Simulation summary

Calculations on a single Cu_Ru defect in the first atomic layer of Al/Ru-terminated RuAl(110) with BEEF-vdW on rescaled rev-vdW-DF2 geometries (remark: the same calculation in rev-vdW-DF2 missed its lab check on pure metals) yield a substitution energy (Cu taken from solid Cu, Ru returned to solid Ru) of -0.29 eV and a segregation energy (from the like site 4.2 Å deep, negative if this site is favored) of -0.68 eV. With LAK ΔSCF on r²SCAN geometries, we obtain for an In atom (with a share of the trapped electrons; neighbours O at 2.13, 2.18, 2.19 and 2.32 Å; nearest metal In at 2.72 Å; 3.2 Å from the defect) at interstitial H (charge -1; as a hydroxyl; nearest metals Zn at 2.4 Å, Ga at 2.5 Å, Zn at 3.0 Å, In at 3.2 Å and Ga at 3.3 Å) in a-In–Ga–Zn–O with cation ratio In:Ga:Zn = 4:2:3 (remark: not checked against measurements; a learned potential made the glass; it may ionize in a larger cell; metals trap two of the electrons, and in HSE06 such forms are almost never as stable as charge +1; includes a lasting rearrangement of the glass; without the cell's charged background, about 0.2 eV higher per unit of positive charge) a core-level In 3d binding-energy shift (relative to its element's mean in the defect-free film) of -0.49 eV. With DD-PBE0 on HSE06 geometries, we obtain for a Mg substitutional on Ga in beta-Ga₂O₃ (charge +1, spin 1, on the Ga site with 6 O at a mean 2.00 Å, about C1 symmetry, nucleus: Ga with 4 O at 1.81 to 1.90 Å, 3.34 Å from the atom with the most spin) (remark: the sign means little, as η is near 1) a quadrupole coupling eQVzz/h of ⁶⁹Ga of -28.4 MHz. With r²SCAN+rVV10, we obtain for Tm-doped, O-deficient tetragonal ZrO₂ (P42/nmc) with Tm on 12.5% of cation sites and compensating vacancies on 3.12% of O sites (fully relaxed, single Zr₂₈Tm₄O₆₂ SQS) a mean Born effective charge of Tm of 3.96 e, a mean Born effective charge of Zr of 5.39 e and a mean Born effective charge of O of -2.69 e. With r²SCAN+rVV10, we obtain for wurtzite AlN with 33.3% Sc on the cation sublattice ((0001) thin film under +2% biaxial strain, one quasirandom Al₃₂Sc₁₆N₄₈ supercell, monodomain state) a clamped-ion piezoelectric constant e33 of -0.35 C/m², an internal-strain part of the piezoelectric constant e33 of 3.64 C/m² and a clamped-ion elastic constant C33 of 338 GPa. Calculations on a slab model of the orthorhombic Pca21 ZrO₂ (011) surface (free-standing, 8 cation layers) (polar axis along c, under -3% biaxial strain, clean surfaces labeled by the as-cut polarization) with r²SCAN+rVV10 (remark: not checked against measurements; the film left that phase as it relaxed, and what it became depends on the search) yield a mean bond length in cation layer 7 (counted from the polarization's positive face) of 2.134 Å and a mean bond length in cation layer 8 (counted from the polarization's positive face) of 2.105 Å. With r²SCAN+rVV10, we obtain for the reaction HfCp(OMe)3 → C8H13HfO3* + H* (by C-H scission; HfCp(OMe)3 = (cyclopentadienyl)trimethoxohafnium) at a full inhibitor layer of aniline (bound by aniline → C6H6N* + ½ H2; 1.9 per nm²) on clean Ru(0001) surface (A = 1.57 nm² per cell) a Bader charge of the reacting Ru atom at the transition state of 0.07 e, a Bader charge of the reacting C atom at the transition state of -0.32 e and a Bader charge of the reacting H atom at the transition state of -0.02 e. With HSE06 hybrid DFT, we obtain for Ga on In's site next to interstitial H in bixbyite In2O3 in Ia-3 (in its lowest form at each charge) (remark: not checked against measurements) a change in formation energy at a hydrostatic volume change of -1.5% (charge +1, Fermi level at the valence band top) of -68 meV, a change in formation energy at a hydrostatic volume change of +1.5% (charge +1, Fermi level at the valence band top) of 64 meV, a change in formation energy at -2% biaxial strain in the (001) plane in the most favourable orientation (charge +1, Fermi level at the valence band top) of -110 meV, a change in formation energy at +2% biaxial strain in the (001) plane in the most favourable orientation (charge +1, Fermi level at the valence band top) of 74 meV, a change in formation energy at -1% strain under uniaxial stress along [110] in the most favourable orientation (charge +1, Fermi level at the valence band top) of -35 meV and a change in formation energy at +1% strain under uniaxial stress along [110] in the most favourable orientation (charge +1, Fermi level at the valence band top) of 0 meV. Calculations on an O atom (neighbours Ga at 1.92 Å (which has 5 O), In at 2.08 Å (5 O), In at 2.11 Å (5 O)) in amorphous indium gallium oxide with an atomic In:Ga ratio of 3:1 (pristine structure from quench run 1, 1 eV line broadening, absolute energy scale set by the measured peak of ZnO) with LAK with a full core hole on r²SCAN geometries (remark: not checked against measurements; a learned potential made the glass) yield a peak cross-section of the O K-edge absorption (1st of 4 peaks) of 0.89 Mb, a peak cross-section of the O K-edge absorption (2nd of 4 peaks) of 0.68 Mb, a peak cross-section of the O K-edge absorption (3rd of 4 peaks) of 0.87 Mb and a peak cross-section of the O K-edge absorption (4th of 4 peaks) of 0.55 Mb. Calculations on BO* dissociation to B* and O* on the Si-terminated NbSi₂(101̄2) surface with optB88-vdW//rev-vdW-DF2 (remark: not checked against measurements; the surface itself rearranges) yield a reaction energy (each species adsorbed separately) of -0.78 eV. Calculations on gaseous InCl3(CO) (name: carbonyltrichloroindium) with binary-encounter-Bethe (BEB) theory on Hartree-Fock orbitals with an ωB97M-V threshold (remark: not checked against measurements) yield an electron-impact ionization rate coefficient (Maxwellian electrons, kT = 2 eV) of 2.3e-16 m³/s, an electron-impact ionization rate coefficient (Maxwellian electrons, kT = 3 eV) of 2.4e-15 m³/s, an electron-impact ionization rate coefficient (Maxwellian electrons, kT = 5 eV) of 1.8e-14 m³/s and an electron-impact ionization rate coefficient (Maxwellian electrons, kT = 10 eV) of 9.9e-14 m³/s. With r²SCAN+rVV10, we obtain for the reaction Zr-O + H2O → Zr-OH + H-O of one molecule with one Zr-O bond in amorphous-phase ZrSiO₄ (for one 2.09 Å Zr–O bond chosen for its low-energy transition state, attacked Zr coordinated by 5 O, leaving O by 3 Zr, Zr–O–Zr angles 98° and 149° to that bond) (remark: barely checked against measurements; a learned potential made the glass; other bonds change too; probably about 0.2 eV too low, to judge by coupled cluster on molecules; the search is unsure in glasses with a metal; the attacked bond doesn't fully break) a transition-state energy (relative to the free gas and the empty glass) of -1.01 eV and an activation barrier (from the molecule's lowest state beside the bond) of 0.39 eV. Calculations on perovskite-type BaSnO₃ ((110) film at 0% biaxial strain, space group Pm-3m) with r²SCAN+rVV10 (remark: not checked against measurements) yield a calculated band gap of 1.6 eV. With r²SCAN+rVV10, we obtain for Mo(CO)6 adsorbed on a full inhibitor layer of CF3COOH (bound by CF3COOH → C2OF3* + O* + ½ H2; 3.4 per nm²), less one molecule per cell, on clean W(110) surface (A = 1.48 nm² per cell) (remark: not checked against measurements; the adsorbed precursor has a lower state, perhaps behind a barrier) a molecular adsorption energy (negative if bound) of -1.47 eV. With HSE06 on r²SCAN geometries, we obtain for an In atom (bonded to 6 O; 3.60 Å from the defect) at an O vacancy (charge +2; the missing O was bonded to 2 In and 2 Zn; nearest metals Zn at 2.2 Å, In at 2.4 Å, In at 2.5 Å, Zn at 2.7 Å and Ga at 3.4 Å) in a-In–Ga–Zn–O with cation ratio In:Ga:Zn = 3:1:1 (remark: such values missed their lab check, which had only other elements; a learned potential made the glass) a quadrupole coupling C_Q of ¹¹⁵In of -120 MHz. With r2SCAN meta-GGA, we obtain for a monovacancy in Ge (spin magnetic moments of 0 and 1 μB in charge states 0 and -1, respectively) (remark: the spin is unsure; depends on the cell's size; such energies were too low in their lab check) a vertical emission energy if radiative (electron capture at charge 0) of 0.28 eV, a vertical photoionization energy (electron release from charge -1) of 0.32 eV, a vertical emission energy if radiative (hole capture at charge -1) of 0.13 eV and a vertical photoionization energy (hole release from charge 0) of 0.17 eV.